Computed values

AuAg2S2 (C2/m)
functional: r2SCAN
volume: 22 Å³/atom

antifluorite Li2S (Fm-3m)
functional: PBEsol
Poisson's ratio (Hill average): 0.185
longitudinal speed of sound in a polycrystal: 7.183 km/s
transverse speed of sound in a polycrystal: 4.466 km/s
elastic Debye temperature: 593.4 K

GeH3BCl5PSn (P2_1/m), at p = 1 GPa
functional: r²SCAN+D3(BJ)
mean electron effective mass: 1.05 m_e

PtSTe (F-43m)
functional: r²SCAN0
theoretical smallest direct gap: 2.221 eV

La4Ir3Zn (Pmm2)
functional: r2SCAN
lattice constant a: 4.036 Å
lattice constant b: 4.465 Å
lattice constant c: 10.98 Å
density: 10.05 g/cm³
mean distance to the nearest neighbour: 2.851 Å
shortest distance from La to its first shell of neighbours: 2.820 Å

Ir2Cu2Al3 (I4mm), constrained to the Co2Cu2Al3 lattice
functional: r2SCAN
density of states within about 0.2 eV of the Fermi level: 0.194 states/eV per atom

TmCd3 (Pm-3m)
functional: LDA
density of states within about 0.2 eV of the Fermi level: 4.621 states/eV per atom
mean Fermi velocity: 0.945 10⁵ m/s
spin polarisation near the Fermi level: -87.59 %
largest spin moment on one atom: 1.251 μB

W2NiPt (Pmmm)
functional: MACE-MPA-0 (machine-learned potential)
remark: without LO-TO splitting
highest zone-center phonon frequency: 178 cm-1

ordered LaCdSi0.25Ge0.75 (C2)
functional: PBEsol
bulk modulus: 71 GPa

NiAl4 (I4/m)
functional: PET-OMat-S (machine-learned potential)
volume: 15 Å³/atom

SnGe2C3Si2 (P1), +2.4% biaxial strain in the (001) plane
functional: HSE06
longest distance from Si to its first shell of neighbours: 1.995 Å
strain normal to the (001) plane: -1.866 %

RaCrS2 (P4/nmm)
functional: r2SCAN
longitudinal speed of sound in a polycrystal: 4.072 km/s
transverse speed of sound in a polycrystal: 2.249 km/s
elastic Debye temperature: 253.6 K